First-principles data

crystal	space group	method	theoretical bandgap [eV]
Sn3As2Te6	R-3m, rhombohedral	r²SCAN+rVV10	0.06
La2TaIr3	R-3m, rhombohedral	r2SCAN meta-GGA	0.00